Computed values

MoSe2(0001) with a ZnAl2O4(111) overlayer
functional: r2SCAN+rVV10 with HSE06 band edges
valence band offset E_v(film) − E_v(substrate): -0.301 eV
conduction band offset E_c(film) − E_c(substrate): 4.34 eV

SrWO4(001) with a WO3(001) overlayer
functional: r2SCAN+rVV10 with HSE06 band edges
valence band offset E_v(film) − E_v(substrate): 0.275 eV
conduction band offset E_c(film) − E_c(substrate): -4.01 eV

ZnO(11-20) with a Cu3VS4(100) overlayer
functional: r2SCAN+rVV10 with HSE06 band edges
valence band offset E_v(film) − E_v(substrate): 0.684 eV
conduction band offset E_c(film) − E_c(substrate): 0.164 eV

InN(11-20) with a rhombohedral BaTiO3(11-20) overlayer
functional: r2SCAN+rVV10 with HSE06 band edges
valence band offset E_v(film) − E_v(substrate): -2.08 eV
conduction band offset E_c(film) − E_c(substrate): 0.902 eV

P21/c La2SiO5(10-1) on P-3m1 MgCl2(0001)
functional: r2SCAN+rVV10 with HSE06 band edges
valence band offset E_v(film) − E_v(substrate): 2.09 eV
conduction band offset E_c(film) − E_c(substrate): 1.33 eV

SrSiO3(10-1) with a Ge2Sb2Te5(0001) overlayer
functional: r2SCAN+rVV10 with HSE06 band edges
valence band offset E_v(film) − E_v(substrate): 3.45 eV
conduction band offset E_c(film) − E_c(substrate): -2.67 eV

SnO2(101) with a PbO(100) overlayer
functional: r2SCAN+rVV10 with HSE06 band edges
valence band offset E_v(film) − E_v(substrate): 2.38 eV
conduction band offset E_c(film) − E_c(substrate): 2.42 eV

Immm Na2PtO2(001) on Pnma YScO3(100)
functional: r2SCAN+rVV10 with HSE06 band edges
valence band offset E_v(film) − E_v(substrate): 1.78 eV
conduction band offset E_c(film) − E_c(substrate): -1.33 eV

InP(110) with a GaAs(110) overlayer
functional: r2SCAN+rVV10 with HSE06 band edges
valence band offset E_v(film) − E_v(substrate): 0.407 eV
conduction band offset E_c(film) − E_c(substrate): 0.331 eV
observed: the interface of InP with GaAs: conduction band offset = 0.43 eV (in size)

Fm-3m HgF2(100) on I-4 Cu2ZnSnS4(100)
functional: r2SCAN+rVV10 with HSE06 band edges
valence band offset E_v(film) − E_v(substrate): -1.90 eV
conduction band offset E_c(film) − E_c(substrate): -0.745 eV

cubic LaAlO3(110) with a Sc4C3(110) overlayer
functional: r2SCAN+rVV10 with HSE06 band edges
valence band offset E_v(film) − E_v(substrate): 3.48 eV
conduction band offset E_c(film) − E_c(substrate): -0.421 eV

Mg3BN3(10-10) with a Li3N(10-10) overlayer
functional: r2SCAN+rVV10 with HSE06 band edges
valence band offset E_v(film) − E_v(substrate): 0.947 eV
conduction band offset E_c(film) − E_c(substrate): 0.375 eV